| crystal | space group | method | threshold energy for direct absorption of 1 per micrometer [eV] | calculated onset energy in excess of the band gap Eg [eV] | threshold energy for direct absorption of 10 per micrometer [eV] | direct absorption coefficient at 589 nm [per μm] | ideal PCE at 0.5 μm absorber thickness (direct transitions only) [%] |
|---|---|---|---|---|---|---|---|
| As2CeCrO8 | P-3 | r2SCAN+U shifted to the HSE06 gap | 5.66 | 0.87 | 7.30 | 0.00 | 0.0 |
| Cs4Cu6S5 | P31m | r2SCAN+rVV10 shifted to the HSE06 gap | 3.17 | 0.22 | 3.35 | 0.00 | 2.7 |
| Cl8Cs3MgRb3 | R-3m | r2SCAN+rVV10 shifted to the HSE06 gap | 5.77 | 0.11 | 7.20 | 0.00 | 0.0 |
| Br6HgPaTl2 | P1 | r2SCAN+rVV10 shifted to the HSE06 gap | 4.29 | 1.28 | 5.09 | 0.00 | 1.0 |
| Br6PaSn | C2/m | r2SCAN+rVV10 shifted to the HSE06 gap | 4.37 | 1.27 | 5.15 | 0.00 | 0.4 |
| C14H24FeKN8 | I4/m | r2SCAN+rVV10 shifted to the HSE06 gap | 4.74 | 1.61 | 4.79 | 0.00 | 0.1 |
| Sr2Bi2O5 | Ima2 | r2SCAN shifted to the HSE06 gap | 3.03 | 0.35 | 3.60 | 0.00 | 4.5 |
| BrF4Li | C2/c | r2SCAN shifted to the HSE06 gap | 6.27 | 1.38 | 6.39 | 0.00 | 0.0 |
| CCeFN2 | Cmcm | r2SCAN shifted to the HSE06 gap | 3.58 | 0.05 | 5.91 | 0.00 | 0.8 |
| F6KLiPb | P-31c | r2SCAN shifted to the HSE06 gap | 5.81 | 0.09 | 6.13 | 0.00 | 0.0 |
| KNaO4Se | I-4 | r2SCAN shifted to the HSE06 gap | 6.82 | 0.95 | 7.09 | 0.00 | 0.0 |
| Br4Cs3Tl | P2/c | r2SCAN+rVV10 shifted to the HSE06 gap | 4.88 | 0.13 | 5.14 | 0.00 | 0.0 |
| C3HgKN3S3 | P2_1/m | r2SCAN shifted to the HSE06 gap | 3.23 | 0.14 | 4.07 | 0.00 | 2.6 |
| Bi2F7 | P2_1/m | r2SCAN+rVV10 shifted to the HSE06 gap | 3.09 | 0.29 | 3.26 | 0.00 | 4.0 |
| Na2Ca3Si3O10 | C2/c | r2SCAN shifted to the HSE06 gap | 6.84 | 0.61 | 7.61 | 0.00 | 0.0 |
| δ-B3BiO6 | - | r2SCAN shifted to the HSE06 gap | 5.51 | 0.14 | 5.74 | 0.00 | 0.0 |